Calculated properties

compound & symmetry & theory & density [g cm⁻³] & E_hull (compound itself excluded from the hull) [meV atom⁻¹] \\
\hline
orthorhombic BiNb8Mo7O32 & Fmmm, no. 69 & r2SCAN+U & 6.06 & 41 \\